{"formula": "In-Ga-O in the amorphous phase (In:Ga at. ratio 1:2)", "case": "Ga atom (bonded to 5 O; 3.46 Å from the defect) at an O vacancy holding one H (charge +1; as H on metal; the missing O was bonded to 1 In and 3 Ga; nearest metals Ga at 2.1 Å, Ga at 2.1 Å, In at 2.2 Å, Ga at 2.4 Å and Ga at 3.2 Å)", "xc": "LAK on r²SCAN geometries", "remark": "such values missed their lab check; a learned potential made the glass", "⁷¹Ga QCC (C_Q) [MHz]": -20.0}
{"formula": "amorphous In-Ga oxide (In:Ga = 2:1)", "case": "Ga atom (bonded to 4 O at 1.83 to 1.92 Å), defect-free, quenched sample 1", "xc": "DFT-r2SCAN", "remark": "such values missed their lab check; a learned potential made the glass", "⁷¹Ga QCC (C_Q) [MHz]": 15.3, "EFG asymmetry parameter η": 0.66}
{"formula": "a-In–Ga–Zn–O with cation ratio In:Ga:Zn = 2:3:1", "case": "Ga atom (neighbours O at 1.82, 1.83 and 1.88 Å; H at 1.54 Å; nearest metal Ga at 2.95 Å; 1.54 Å from the defect) at an O vacancy holding one H (charge -1; as H on metal; the missing O was bonded to 1 In and 2 Ga; nearest metals Ga at 1.8 Å, Ga at 1.8 Å, In at 2.1 Å, Ga at 3.6 Å and Ga at 3.6 Å)", "xc": "DFT-r2SCAN", "remark": "such values missed their lab check; a learned potential made the glass; it may ionize in a larger cell; metals trap two of the electrons, and in HSE06 such forms are almost never as stable as charge +1", "⁷¹Ga QCC (C_Q) [MHz]": -15.6, "EFG asymmetry parameter η": 0.77}
{"formula": "amorphous In-Ga-Zn oxide (In:Ga:Zn = 1:3:2)", "case": "Ga atom (neighbours O at 1.84, 1.92, 1.96 and 1.99 Å; H at 1.80 Å; nearest metal Zn at 2.87 Å; 1.8 Å from the defect) at an O vacancy holding one H (charge +1; as H on metal; the missing O was bonded to 2 In and 1 Ga; nearest metals Ga at 1.8 Å, In at 2.1 Å, In at 2.2 Å, Ga at 3.1 Å and Ga at 3.2 Å)", "xc": "DFT-r2SCAN", "remark": "such values missed their lab check; a learned potential made the glass", "⁷¹Ga QCC (C_Q) [MHz]": 7.9, "EFG asymmetry parameter η": 0.70}
{"formula": "a-In–Ga–Zn–O with cation ratio In:Ga:Zn = 2:1:1", "case": "Ga atom (bonded to 5 O at 1.80 to 2.14 Å), defect-free, melt-quenched sample 2", "xc": "r²SCAN with semicore states", "remark": "such values missed their lab check; a learned potential made the glass", "⁷¹Ga QCC (C_Q) [MHz]": 17.2}
{"formula": "a-In–Ga–Zn–O with cation ratio In:Ga:Zn = 3:2:1", "case": "Ga atom (bonded to 4 O; 3.65 Å from the defect) at an O vacancy holding two H (charge +2; as one H on metal and a hydroxyl; the missing O was bonded to 2 In, 1 Ga and 1 Zn; nearest metals Ga at 1.9 Å, Zn at 2.4 Å, In at 2.7 Å, In at 3.0 Å and In at 3.7 Å)", "xc": "HSE06 on r²SCAN geometries", "remark": "such values missed their lab check; a learned potential made the glass", "⁷¹Ga QCC (C_Q) [MHz]": -15.7}
{"formula": "am-Ga2O3", "case": "Ga atom (bonded to 5 O at 1.86 to 1.98 Å), defect-free, melt-quenched sample 3", "xc": "DFT-r2SCAN", "remark": "such values missed their lab check; a learned potential made the glass", "⁷¹Ga QCC (C_Q) [MHz]": 9.9, "EFG asymmetry parameter η": 0.84}
{"formula": "a-In–Ga–Zn–O with cation ratio In:Ga:Zn = 1:2:1", "case": "Ga atom (bonded to 4 O; to 5 O without the defect; 2.31 Å from the defect) at an O vacancy holding one H (charge +1; as H on metal; the missing O was bonded to 3 Ga; nearest metals Ga at 1.9 Å, Ga at 2.3 Å, Ga at 2.3 Å, Zn at 2.5 Å and Ga at 3.4 Å)", "xc": "LAK on r²SCAN geometries", "remark": "such values missed their lab check; a learned potential made the glass", "⁷¹Ga QCC (C_Q) [MHz]": -20.6}